First-principles data

When tetragonal silver indium selenide is calculated with DFT-r2SCAN, the lattice constant a is 6.151 Å and the cell length c is 11.88 Å. In the lab, AgInSe2 (I-42d) shows a = 6.102, c = 11.69 Å (chalcopyrite, 298 K).
We ran DFT-PBE on PtCoNi6 (space group P4/mmm) and found that its lattice constant a is 3.602 Å, its cell length c is 7.140 Å, its volumetric mass density is 10.86 g/cm³, its mean distance to the closest neighbouring atom is 2.494 Å and its average distance from Ni to its 12 nearest neighbors is 2.540 Å.